Computed values

1. Cd1 O3 Sn1 in R-3, R-3 configuration, 62% heteroatomic pairs: hybrid DFT (HSE06) (remark: doubtful: it includes the strain energy of another functional's geometry) energy per atom referenced to the R-3-ordered phase with 25% unlike pairs 147.2 meV per atom